DFT results

r2SCAN gives Sc4IrPt5 (C2/m) an avg. Bader vol. (Sc) of 9.6 Å3, an avg. Bader vol. (Ir) of 21.2 Å3 and an avg. Bader vol. (Pt) of 21.8 Å3.

r2SCAN+rVV10 predicts that MnPd2Te6 (C2/m) has an avg. Bader vol. (Mn) of 12.3 Å3, an avg. Bader vol. (Pd) of 17.7 Å3 and an avg. Bader vol. (Te) of 32.1 Å3.

r2SCAN gives Rh3PdZn4 (I4/mmm) an avg. Bader vol. (Rh) of 16.3 Å3, an avg. Bader vol. (Pd) of 16.1 Å3 and an avg. Bader vol. (Zn) of 10.6 Å3.

r2SCAN+rVV10 gives BaLaAgSe3 (Pnma) an avg. Bader vol. (Ag) of 20.4 Å3, an avg. Bader vol. (Ba) of 26.7 Å3, an avg. Bader vol. (La) of 22.4 Å3 and an avg. Bader vol. (Se) of 32.3 Å3.

r2SCAN predicts that LaTcO4Cl (C2/m) has an avg. Bader vol. (La) of 18.5 Å3, an avg. Bader vol. (Tc) of 12.6 Å3, an avg. Bader vol. (O) of 16.9 Å3 and an avg. Bader vol. (Cl) of 33.0 Å3.

r2SCAN gives LaScSi (I4/mmm) an avg. Bader vol. (La) of 26.7 Å3, an avg. Bader vol. (Sc) of 16.1 Å3 and an avg. Bader vol. (Si) of 34.3 Å3.

r2SCAN predicts that In2AlF5 (P4/mmm) has an avg. Bader vol. (In) of 28.3 Å3, an avg. Bader vol. (Al) of 3.0 Å3 and an avg. Bader vol. (F) of 14.6 Å3.

r2SCAN+rVV10 gives AgBi2GeTe4 (P2/m) an avg. Bader vol. (Ag) of 21.1 Å3, an avg. Bader vol. (Bi) of 27.9 Å3, an avg. Bader vol. (Ge) of 21.0 Å3 and an avg. Bader vol. (Te) of 33.9 Å3.

r2SCAN predicts that strontium diazenide (I4/mmm) has an avg. Bader vol. (Sr) of 16.9 Å3 and an avg. Bader vol. (N) of 14.7 Å3.

r2SCAN predicts that Ca2Ir2Al3 (C2/m) has an avg. Bader vol. (Ca) of 14.3 Å3, an avg. Bader vol. (Ir) of 38.0 Å3 and an avg. Bader vol. (Al) of 11.6 Å3.

r2SCAN predicts that MgHfPd2Cu2Al2 (P-4m2) has an avg. Bader vol. (Mg) of 5.4 Å3, an avg. Bader vol. (Hf) of 12.9 Å3, an avg. Bader vol. (Pd) of 23.8 Å3, an avg. Bader vol. (Cu) of 17.1 Å3 and an avg. Bader vol. (Al) of 10.4 Å3.

r2SCAN predicts that MgPd6Ga5 (Cmmm) has an avg. Bader vol. (Mg) of 5.3 Å3, an avg. Bader vol. (Pd) of 18.0 Å3 and an avg. Bader vol. (Ga) of 12.6 Å3.

r2SCAN+U gives Na3CrF6 (P21/c) an avg. Bader vol. (Na) of 8.1 Å3, an avg. Bader vol. (Cr) of 7.4 Å3 and an avg. Bader vol. (F) of 14.9 Å3.

r2SCAN predicts that Pd6ZnIn (P4/mmm) has an avg. Bader vol. (Pd) of 16.1 Å3, an avg. Bader vol. (Zn) of 11.5 Å3 and an avg. Bader vol. (In) of 14.2 Å3.

r2SCAN gives La2Ag3ZnAl4 (P-4m2) an avg. Bader vol. (La) of 23.4 Å3, an avg. Bader vol. (Ag) of 28.8 Å3, an avg. Bader vol. (Zn) of 21.4 Å3 and an avg. Bader vol. (Al) of 14.0 Å3.

r2SCAN predicts that Hf2Ni4ZnIn (P-3m1) has an avg. Bader vol. (Hf) of 13.9 Å3, an avg. Bader vol. (Ni) of 15.0 Å3, an avg. Bader vol. (Zn) of 13.9 Å3 and an avg. Bader vol. (In) of 17.5 Å3.